Relaxed structures from a DFT study of interstitial Cu at the Ga core of the Frank partial of vacancy type in GaAs (F-43m)

They can include metastable forms and reference structures, such as a clean host or a free molecule. Learned potentials proposed many of the starting structures, and made any amorphous part.

The defect in the dipole's cell (As308CuGa308, charge -2, net moment 1 μB), relaxed in r2SCAN:
617
Lattice="21.3215 -21.2769 -1.8854 20.0624 21.2769 1.9412 0 0 16.0337" pbc="T T T"
As 23.962 -11.868 0.049
Ga 26.28 -11.03 0.028
As 26.274 -8.574 0.03
Ga 21.704 -7.734 0.049
Ga 28.515 -7.584 0.009
As 33.083 -7.554 0.048
Ga 7.853 -6.629 0.045
As 21.716 -5.29 0.048
As 28.418 -5.171 0.029
Ga 24.019 -4.508 0.038
As 7.905 -4.16 0.031
Ga 30.543 -4.036 0.016
As 35.269 -3.742 0.045
Ga 10.268 -3.606 -0.034
Ga 3.339 -2.953 0.029
Ga 37.604 -2.842 0.049
As 24.19 -2.08 0.033
Ga 26.523 -1.241 0.028
As 3.49 -0.467 0.041
As 19.108 -18.329 0.099
Ga 21.489 -17.572 0.097
As 21.58 -15.107 0.074
Ga 23.935 -14.33 0.06
Ga 16.951 -14.069 0.083
As 17.002 -11.607 0.073
Ga 19.349 -10.927 0.065
Ga 12.421 -10.382 0.082
As 19.38 -8.48 0.06
As 12.437 -7.928 0.091
Ga 14.807 -7.375 0.058
Ga 35.257 -6.288 0.05
As 14.842 -4.947 0.057
Ga 17.19 -4.321 0.061
As 17.25 -1.905 0.08
Ga 19.571 -1.175 0.054
Ga 12.697 -0.591 0.088
As 37.706 -0.33 0.05
Ga 14.962 2.11 0.211
As 12.604 1.738 0.864
Ga 9.473 7.557 1.787
As 7.354 6.181 1.937
As 14.097 7.635 1.923
As 9.528 10.005 1.87
As 16.304 11.013 1.946
Ga 11.707 11.268 1.933
Ga 27.454 -14.285 2.033
As 27.466 -11.787 2.037
Ga 29.681 -10.625 2.004
As 29.744 -8.167 2.022
Ga 25.137 -7.76 2.041
Ga 31.901 -6.838 2.037
As 31.884 -4.342 2.047
As 4.495 -3.83 2.03
Ga 6.883 -3.157 2.032
Ga 34.054 -2.989 2.047
As 20.697 -2.012 2.045
Ga 23.017 -1.257 2.022
As 7.166 -0.645 2.021
As 34.092 -0.286 2.032
Ga 4.804 0.322 2.019
Ga 38.948 0.462 2.048
As 23.002 1.175 2.039
Ga 25.321 1.936 2.045
As 4.962 2.822 2.009
As 32.179 3.542 2.049
Ga 7.37 3.611 2.016
As 25.312 4.35 2.024
As 18.544 4.519 2.037
Ga 27.659 4.919 2.023
Ga 20.833 5.3 2.02
As 34.654 6.578 2.029
As 27.723 7.36 2.011
As 20.846 7.741 1.989
Ga 30.093 7.898 2.03
Ga 23.161 8.477 1.994
Ga 16.339 8.574 1.96
As 30.113 10.351 2.01
As 23.183 10.923 1.98
Ga 25.521 11.607 1.99
Ga 18.605 11.865 1.962
As 25.553 14.056 1.978
As 18.626 14.322 1.952
Ga 20.963 15.107 1.964
As 21.033 17.568 1.956
As 22.676 -18.402 2.105
Ga 17.932 -17.481 2.101
As 25.113 -15.143 2.067
As 18.057 -15 2.085
Ga 20.417 -14.269 2.079
As 20.471 -11.806 2.068
As 13.535 -11.312 2.078
Ga 22.807 -11.038 2.055
Ga 15.89 -10.701 2.077
As 22.828 -8.583 2.053
As 15.914 -8.252 2.074
As 8.947 -7.551 2.058
Ga 18.264 -7.612 2.065
Ga 11.296 -6.948 2.064
As 25.12 -5.316 2.052
As 18.29 -5.178 2.066
As 11.314 -4.466 2.067
Ga 20.607 -4.446 2.052
Ga 27.372 -4.375 2.075
Ga 13.724 -4.108 2.062
As 27.658 -1.965 2.118
As 13.7 -1.715 2.066
Ga 16.079 -1.077 2.067
Ga 31.927 1.058 2.062
As 16.262 1.312 2.085
Ga 18.531 2.09 2.051
Ga 34.553 4.103 2.059
Ga 14 5.245 2.124
As 11.574 4.733 2.53
As 12.748 1.497 3.381
As 10.85 6.865 3.662
Ga 29.54 -1.705 3.854
Ga 12.908 8.241 3.916
As 12.907 10.662 3.944
As 15.143 14.228 3.942
As 17.491 17.606 3.941
As 19.966 20.88 3.95
Ga 26.271 -11.032 4.043
As 26.277 -8.576 4.044
As 12.434 -7.92 4.045
Ga 28.515 -7.582 4.029
As 28.509 -5.193 4.045
Ga 30.565 -3.867 4.046
Ga 3.344 -2.956 4.028
Ga 19.548 -1.167 4.032
As 3.497 -0.472 4
Ga 1.156 0.4 3.996
As 30.549 0.491 4.032
Ga 35.353 0.516 4.041
Ga 21.868 2.014 4.039
Ga 15.047 2.103 4.022
As 8.552 2.617 4.043
As 35.617 3.062 4.045
Ga 3.743 3.657 3.996
As 21.92 4.451 4.03
Ga 24.23 5.187 4.039
Ga 17.438 5.338 4.041
As 31.199 6.954 4.033
Ga 33.561 7.507 4.036
As 24.271 7.621 4
As 17.442 7.77 3.983
Ga 26.61 8.274 3.992
Ga 19.736 8.583 3.995
As 26.635 10.712 3.989
As 19.745 11.032 3.972
Ga 29.004 11.267 4.009
Ga 15.133 11.752 3.955
Ga 22.069 11.797 3.981
As 22.111 14.255 3.97
Ga 24.462 14.973 3.983
Ga 17.452 15.133 3.952
Ga 19.857 18.4 3.958
As 19.102 -18.339 4.108
Ga 21.486 -17.579 4.109
As 21.575 -15.114 4.086
Ga 23.93 -14.335 4.074
Ga 16.93 -14.101 4.086
As 23.956 -11.872 4.061
As 16.988 -11.635 4.076
Ga 19.335 -10.946 4.072
Ga 12.42 -10.373 4.064
As 19.366 -8.498 4.068
Ga 21.69 -7.752 4.059
As 33.077 -7.497 4.051
Ga 14.8 -7.36 4.082
Ga 7.845 -6.622 4.059
Ga 35.271 -6.277 4.055
As 21.69 -5.311 4.06
As 14.827 -4.925 4.089
Ga 23.988 -4.535 4.057
Ga 17.179 -4.322 4.068
As 7.89 -4.151 4.061
As 35.279 -3.746 4.064
Ga 37.631 -2.85 4.061
As 24.044 -2.107 4.067
As 17.235 -1.905 4.051
Ga 26.328 -1.296 4.056
Ga 12.703 -0.785 4.128
As 37.71 -0.348 4.055
Ga 8.24 0.119 4.145
As 26.391 1.106 4.058
As 19.564 1.262 4.081
As 28.735 4.097 4.051
As 15.176 4.494 4.085
Ga 31.119 4.491 4.065
Ga 10.258 -3.63 4.173
Ga 11.03 3.087 4.247
As 10.345 -1.213 4.812
Ga 28.612 1.793 4.805
Ga 9.556 7.328 5.782
As 9.593 9.87 5.825
As 7.344 6.149 5.899
As 14.004 7.496 5.947
Ga 11.692 11.29 5.931
Ga 27.49 -14.305 6.046
As 27.485 -11.802 6.033
Ga 29.718 -10.671 5.955
As 29.776 -8.201 5.999
Ga 25.144 -7.748 6.047
Ga 31.897 -6.786 6.044
As 25.151 -5.302 6.048
Ga 27.419 -4.358 6.042
As 4.464 -3.845 6.04
As 27.751 -1.94 6.032
Ga 22.903 -1.258 6.039
Ga 4.66 0.344 6.029
As 22.937 1.17 6.044
Ga 25.227 1.902 6.035
As 4.948 2.826 5.998
As 32.144 3.397 6.046
Ga 7.371 3.605 6.015
Ga 34.513 4.021 6.047
As 25.338 4.336 6.027
Ga 27.671 5.045 6.03
Ga 20.817 5.288 6.036
As 34.635 6.517 6.033
As 27.705 7.45 6.017
As 20.86 7.732 5.994
Ga 30.096 7.891 6.028
Ga 16.255 8.5 5.98
Ga 23.17 8.48 6.001
As 30.119 10.348 6.013
As 23.184 10.923 5.987
As 16.286 10.963 5.963
Ga 25.526 11.588 5.997
Ga 18.589 11.841 5.973
As 25.553 14.043 5.989
As 18.619 14.306 5.959
Ga 20.959 15.097 5.971
As 21.036 17.56 5.961
As 22.689 -18.402 6.115
Ga 17.924 -17.487 6.107
As 25.133 -15.144 6.074
As 18.051 -15.004 6.092
Ga 20.41 -14.27 6.087
As 20.469 -11.807 6.076
As 13.52 -11.301 6.077
Ga 22.805 -11.034 6.065
Ga 15.882 -10.722 6.078
As 22.833 -8.579 6.06
As 15.908 -8.278 6.074
As 8.959 -7.557 6.06
Ga 18.252 -7.625 6.071
Ga 11.344 -7.077 6.077
As 18.269 -5.192 6.072
As 11.398 -4.651 6.081
Ga 20.581 -4.458 6.059
As 31.888 -4.279 6.056
Ga 13.735 -4.004 6.096
Ga 6.827 -3.158 6.063
Ga 34.068 -2.969 6.066
As 20.604 -2.025 6.056
As 13.848 -1.562 6.135
Ga 16.2 -1.037 6.076
As 6.918 -0.629 6.082
As 34.126 -0.346 6.056
Ga 38.952 0.452 6.063
Ga 31.912 0.834 6.062
As 16.062 1.363 6.127
Ga 18.396 2.102 6.072
As 18.517 4.527 6.063
Ga 13.907 5.052 6.077
As 12.106 3.419 6.384
As 10.377 -1.177 7.339
Ga 28.602 1.793 7.286
As 10.701 6.858 7.84
Ga 12.835 8.186 7.937
As 12.876 10.644 7.941
As 15.138 14.229 7.949
Ga 26.284 -11.031 8.04
As 26.287 -8.578 8.043
Ga 28.542 -7.614 8.016
As 28.527 -5.215 8.021
Ga 23.987 -4.534 8.039
As 7.906 -4.16 8.048
Ga 10.269 -3.605 7.984
Ga 3.347 -2.953 8.044
As 24.031 -2.105 8.014
Ga 26.315 -1.297 7.999
Ga 8.328 0.217 7.961
Ga 1.157 0.401 8.035
As 26.38 1.105 8.017
As 19.569 1.259 8.049
As 8.58 2.826 8.043
As 35.609 3.047 8.048
Ga 3.763 3.658 8.004
As 28.727 4.101 8.018
As 21.926 4.451 8.038
Ga 31.117 4.463 8.035
Ga 24.233 5.188 8.015
As 31.197 6.935 8.026
Ga 33.552 7.509 8.024
As 24.267 7.621 8.013
As 17.458 7.762 7.976
Ga 26.607 8.27 8.036
Ga 19.747 8.578 7.989
As 26.631 10.708 8.013
As 19.75 11.027 7.977
Ga 28.997 11.266 8.009
Ga 15.11 11.744 7.955
Ga 22.072 11.791 7.989
As 22.105 14.247 7.978
Ga 24.452 14.962 7.986
Ga 17.455 15.124 7.962
As 17.499 17.599 7.954
Ga 19.869 18.402 7.964
As 19.991 20.882 7.957
As 19.106 -18.337 8.109
Ga 21.487 -17.574 8.109
As 21.579 -15.11 8.088
Ga 23.935 -14.33 8.074
Ga 16.937 -14.087 8.094
As 23.964 -11.868 8.063
As 16.991 -11.622 8.086
Ga 19.338 -10.94 8.079
Ga 12.418 -10.386 8.093
As 19.366 -8.493 8.074
As 12.433 -7.932 8.105
Ga 21.688 -7.749 8.062
As 33.062 -7.461 8.062
Ga 14.802 -7.38 8.073
Ga 7.853 -6.629 8.06
Ga 35.271 -6.273 8.067
As 21.688 -5.309 8.058
As 14.833 -4.951 8.074
Ga 17.179 -4.325 8.079
Ga 30.565 -3.858 8.063
As 35.278 -3.745 8.071
Ga 37.631 -2.858 8.075
As 17.224 -1.909 8.101
Ga 19.533 -1.171 8.08
Ga 12.701 -0.592 8.107
As 3.494 -0.467 8.057
As 37.708 -0.354 8.069
As 30.53 0.485 8.082
Ga 35.346 0.503 8.076
Ga 21.871 2.016 8.052
As 15.125 4.498 8.115
Ga 17.399 5.334 8.074
Ga 29.51 -1.707 8.192
Ga 14.965 2.1 8.23
Ga 10.729 4.357 8.152
As 12.606 1.737 8.883
Ga 9.475 7.568 9.803
As 27.633 -1.97 9.933
As 14.105 7.623 9.93
As 9.531 10.022 9.893
Ga 11.688 11.33 9.932
Ga 27.454 -14.283 10.05
Ga 29.684 -10.622 10.032
As 29.756 -8.165 10.044
Ga 25.139 -7.758 10.045
As 25.129 -5.316 10.036
Ga 27.386 -4.381 9.992
As 4.496 -3.83 10.049
Ga 22.973 -1.251 10.041
As 7.167 -0.646 10.038
Ga 4.806 0.323 10.037
Ga 25.321 1.939 10.035
As 4.964 2.824 10.026
Ga 7.371 3.614 10.033
Ga 34.53 4.061 10.037
As 25.306 4.353 10.035
Ga 27.654 4.917 10.045
Ga 20.834 5.299 10.043
As 7.356 6.187 9.954
As 34.64 6.546 10.027
As 27.721 7.359 10.024
As 20.848 7.74 10.01
Ga 30.091 7.892 10.016
Ga 23.162 8.478 10.015
Ga 16.346 8.563 9.971
As 30.111 10.346 10.012
As 23.183 10.923 10
As 16.316 11 9.954
Ga 25.521 11.607 10.007
Ga 18.613 11.861 9.977
As 25.553 14.056 9.995
As 18.634 14.317 9.968
Ga 20.97 15.104 9.98
As 21.044 17.565 9.972
As 22.674 -18.401 10.12
Ga 17.951 -17.452 10.107
As 25.113 -15.142 10.082
As 18.07 -14.978 10.098
Ga 20.427 -14.257 10.093
As 20.477 -11.797 10.082
As 27.468 -11.784 10.053
As 13.541 -11.306 10.087
Ga 22.812 -11.033 10.069
Ga 15.894 -10.694 10.089
As 22.83 -8.58 10.062
As 15.914 -8.247 10.088
As 8.947 -7.553 10.072
Ga 18.263 -7.611 10.08
Ga 11.296 -6.949 10.08
Ga 31.892 -6.786 10.085
As 18.285 -5.178 10.082
As 11.313 -4.467 10.085
Ga 20.599 -4.447 10.066
As 31.87 -4.274 10.093
Ga 13.724 -4.108 10.081
Ga 6.883 -3.158 10.05
Ga 34.07 -2.999 10.103
As 20.666 -2.012 10.065
As 13.7 -1.716 10.09
Ga 16.08 -1.08 10.1
As 34.082 -0.319 10.077
Ga 38.949 0.453 10.072
Ga 31.877 0.961 10.103
As 22.998 1.18 10.052
As 16.263 1.308 10.109
Ga 18.532 2.088 10.078
As 32.153 3.472 10.061
As 18.546 4.517 10.059
Ga 14.002 5.235 10.137
As 11.573 4.733 10.543
As 12.749 1.496 11.4
As 10.851 6.865 11.674
Ga 12.907 8.244 11.908
As 12.906 10.664 11.921
As 15.156 14.205 11.939
As 33.1 -7.552 12.042
Ga 28.505 -7.542 12.024
Ga 35.284 -6.27 12.034
As 28.486 -5.141 12.015
Ga 24.007 -4.517 12.042
Ga 3.341 -2.957 12.045
As 24.111 -2.088 12.023
Ga 26.413 -1.26 11.984
As 3.496 -0.472 12.016
Ga 1.155 0.4 12.012
Ga 35.412 0.598 12.005
As 26.42 1.132 12.043
Ga 15.047 2.102 12.043
As 35.64 3.121 12.034
Ga 3.741 3.658 12.012
Ga 31.118 4.553 12.034
As 31.201 6.998 12.025
Ga 33.572 7.514 12.036
As 24.274 7.616 12.019
As 17.443 7.77 12.002
Ga 26.612 8.275 12.007
Ga 19.737 8.584 12.014
As 26.635 10.712 12.005
As 19.745 11.033 11.992
Ga 29.005 11.265 12.018
Ga 15.138 11.741 11.953
Ga 22.07 11.797 12.001
As 22.111 14.255 11.99
Ga 24.463 14.972 12
Ga 17.457 15.126 11.966
As 17.506 17.597 11.962
Ga 19.864 18.397 11.968
As 19.97 20.877 11.963
As 19.102 -18.323 12.121
Ga 21.486 -17.573 12.124
As 21.58 -15.107 12.101
Ga 23.934 -14.331 12.089
Ga 16.963 -14.057 12.101
As 23.958 -11.867 12.076
As 17.009 -11.6 12.092
Ga 26.271 -11.024 12.055
Ga 19.354 -10.923 12.087
Ga 12.428 -10.369 12.078
As 26.276 -8.565 12.052
As 19.38 -8.478 12.082
As 12.439 -7.917 12.061
Ga 21.704 -7.737 12.069
Ga 14.806 -7.355 12.1
Ga 7.846 -6.626 12.077
As 21.707 -5.296 12.066
As 14.832 -4.921 12.108
Ga 17.186 -4.319 12.091
As 7.89 -4.154 12.079
Ga 30.588 -3.891 12.14
As 35.28 -3.769 12.081
Ga 37.595 -2.882 12.067
As 17.25 -1.903 12.083
Ga 19.569 -1.168 12.074
Ga 12.703 -0.785 12.149
As 37.72 -0.361 12.068
As 19.573 1.262 12.105
Ga 21.879 2.01 12.062
As 8.551 2.617 12.06
As 28.747 4.108 12.069
As 21.924 4.448 12.053
As 15.177 4.492 12.102
Ga 24.236 5.181 12.059
Ga 17.439 5.339 12.06
Ga 10.258 -3.631 12.192
Ga 8.239 0.118 12.162
As 30.609 0.509 12.166
Ga 11.029 3.087 12.262
As 10.345 -1.214 12.83
Ga 28.641 1.799 12.815
Ga 30.001 -1.706 13.004
Ga 9.556 7.321 13.799
As 9.592 9.856 13.845
As 7.342 6.145 13.915
Ga 11.704 11.261 13.917
Ga 29.683 -10.713 13.971
As 29.691 -8.267 14.013
Ga 27.374 -4.366 14.018
Cu 34.069 -3.963 14.049
As 27.64 -1.953 13.971
Ga 4.657 0.343 14.046
Ga 25.257 1.888 14.044
As 4.945 2.824 14.015
Ga 7.369 3.603 14.031
As 25.356 4.328 14.045
Ga 27.684 5.054 14.048
As 34.673 6.582 14.046
As 13.998 7.504 13.95
As 27.71 7.458 14.033
As 20.86 7.732 14.014
Ga 30.098 7.911 14.038
Ga 16.251 8.505 13.995
Ga 23.172 8.477 14.021
As 30.123 10.362 14.027
As 23.184 10.921 14.007
As 16.281 10.966 13.976
Ga 25.526 11.587 14.015
Ga 18.584 11.844 13.991
As 25.553 14.043 14.008
As 18.615 14.308 13.981
Ga 20.955 15.098 13.989
As 21.032 17.562 13.979
As 22.683 -18.402 14.132
Ga 17.96 -17.438 14.131
As 25.125 -15.15 14.091
As 18.073 -14.965 14.11
Ga 20.428 -14.25 14.104
Ga 27.48 -14.32 14.063
As 20.479 -11.791 14.093
As 27.462 -11.824 14.051
As 13.534 -11.279 14.098
Ga 22.812 -11.026 14.081
Ga 15.897 -10.703 14.098
As 22.833 -8.572 14.075
As 15.922 -8.262 14.093
Ga 25.14 -7.749 14.058
As 8.962 -7.559 14.079
Ga 18.269 -7.611 14.089
Ga 11.347 -7.078 14.094
Ga 31.846 -7.051 14.052
As 25.123 -5.305 14.054
As 18.293 -5.179 14.09
As 11.401 -4.651 14.099
As 31.836 -4.665 14.076
Ga 20.609 -4.448 14.076
Ga 13.738 -4.003 14.115
As 4.459 -3.845 14.058
Ga 6.824 -3.159 14.08
As 20.691 -2.017 14.079
Ga 23.024 -1.27 14.063
Ga 16.204 -1.035 14.1
As 6.916 -0.63 14.099
As 34.191 0.024 14.062
Ga 38.952 0.465 14.075
As 22.966 1.163 14.061
Ga 32.01 1.209 14.082
As 16.065 1.366 14.148
Ga 18.401 2.104 14.092
As 32.185 3.656 14.057
Ga 34.577 4.104 14.058
As 18.516 4.53 14.084
Ga 13.903 5.06 14.087
Ga 20.819 5.288 14.056
As 13.852 -1.561 14.155
As 12.107 3.421 14.398
Ga 33.117 -2.011 15.059
Ga 28.62 1.809 15.293
As 10.375 -1.178 15.356
Ga 30.63 -1.69 15.577
As 10.702 6.85 15.856
Ga 12.837 8.179 15.949
As 12.877 10.631 15.948
Ga 8.326 0.216 15.978
Ga 3.758 3.653 16.021
As 28.754 4.118 16.035
Ga 24.241 5.178 16.031
Ga 33.572 7.535 16.048
As 24.272 7.614 16.03
As 17.45 7.771 15.996
Ga 19.742 8.582 16.006
As 26.633 10.709 16.031
As 19.744 11.03 15.996
Ga 29 11.263 16.032
Ga 15.104 11.748 15.971
Ga 22.067 11.793 16.006
As 15.128 14.23 15.955
As 22.101 14.249 15.996
Ga 24.448 14.962 16.004
Ga 17.441 15.132 15.982
As 17.486 17.607 15.969
Ga 19.856 18.403 15.98
As 19.988 20.885 15.972
Ga 1.151 0.401 16.051
As 30.64 0.64 16.07
Ga 35.398 0.657 16.104
As 26.411 1.144 16.058
As 19.582 1.257 16.063
Ga 21.886 2.008 16.065
As 8.58 2.824 16.059
As 35.647 3.16 16.095
As 21.932 4.446 16.053
As 15.118 4.511 16.13
Ga 31.126 4.564 16.078
Ga 17.394 5.343 16.091
As 31.204 7.007 16.058
Ga 26.611 8.272 16.054
Ga 10.73 4.352 16.171
